Calculated properties

| formula | case | functional | remark | log₁₀ of the reaction probability per gas-surface collision at 300 °C, without blocking by the layer |
|---|---|---|---|---|
| H$_{2}$O$_{2}$* → OOH* + H* on Mo(110) already carrying 10.7 × 10¹⁴ O adatoms/cm² | A = 1.12 nm² | harmonic transition-state theory on optB88-vdW//rev-vdW-DF2 | the same calculation in rev-vdW-DF2 missed its lab check on clean surfaces' barriers; the layer has a lower arrangement that the search missed; any barrier to entering the layer is left out; only an estimate, as no saddle converged | -3.0 |
| CH$_{3}$CH$_{2}$I* → CH$_{3}$CHI* + H*, Ir(111), 2.5 Me-amd nm⁻² precoverage | 1.61 nm² cell, Me-amd: N,N'-dimethylacetamidinate | harmonic transition-state theory on RPBE//rev-vdW-DF2 | any barrier to entering the layer is left out | -23.3 |
| NH$_{3}$* → NH$_{2}$* + H* on Rh(211) already carrying 5.6 × 10¹⁴ Cl adatoms/cm² | A = 1.07 nm² | harmonic transition-state theory on r2SCAN+rVV10//rev-vdW-DF2 | the same calculation in rev-vdW-DF2 missed its lab check on clean surfaces' barriers; the barrier may be too high, as the path starts above the reactants' lowest state; the layer rearranges into a higher form than its reference, and a lower one may exist; any barrier to entering the layer is left out; the slab's lower magnetic state isn't used | -3.0 |
| decomposition of surface-bound (CH$_{3}$)$_{3}$CNH$_{2}$ to surface-bound CH$_{3}$C(CH$_{2}$)(CH$_{3}$)NH$_{2}$ and H on Ru(0001) with 7.9 coadsorbed CO per nm² | A = 1.02 nm² | harmonic transition-state theory on RPBE//rev-vdW-DF2 | any barrier to entering the layer is left out; may be too fast, as any rise to the separated fragments isn't counted | -17.5 |
| reaction Al(CH3CH(CH2)CH3)3* → Al(CH3CH(CH2)CH3)2* + CH3CH(CH2)CH3* on Al-terminated RuAl(100) precovered with 1.2 chd per nm² | 1.61 nm² cell, chd: 1,3-cyclohexadiene | harmonic transition-state theory on RPBE//rev-vdW-DF2 | the path may rise further; any barrier to entering the layer is left out; only an estimate, as no saddle converged; may be too fast, as any rise to the separated fragments isn't counted | -15.7 |
| SiH$_{3}$Cl* dissociation into SiH$_{3}$* and Cl* on Si-terminated Mo$_{3}$Si(110) with 17.0 preadsorbed O atoms per nm² | A = 1.35 nm² | harmonic transition-state theory on RPBE//rev-vdW-DF2 | the layer has a lower arrangement that the search missed; the barrier may be too high, as the path starts above the reactants' lowest state; the surface itself rearranges; counts from the reactant's rearranged layer; the top may be too high, as its layer is in a higher form than the reactant's; the search may have missed a lower arrangement of the layer; may include a further rebuilding of the surface | -35.4 |
| reaction Cu(P(CH3)3)(acac)* → Cu(P(CH3)3)* + acac* on Al-terminated θ-CuAl2(001) precovered with 5.5 CH3 per nm² | 1.83 nm² cell, acac: acetylacetonate | harmonic transition-state theory on optB88-vdW//rev-vdW-DF2 | the same calculation in rev-vdW-DF2 missed its lab check on clean surfaces' barriers; the surface itself rearranges; the layer rearranges into a higher form than its reference, and a lower one may exist; only an estimate, as no saddle converged; may be too fast, as any rise to the separated fragments isn't counted | 0.0 |
| reaction NiCp2* → Ni(cyclo[CCHCHCHCH])(Cp)* + H* on Ni/Si-terminated NiSi(111) precovered with 2.6 N(CH3)2 per nm² | A = 1.54 nm² | harmonic transition-state theory on RPBE//rev-vdW-DF2 | any barrier to entering the layer is left out; may be too fast, as any rise to the separated fragments isn't counted | -17.9 |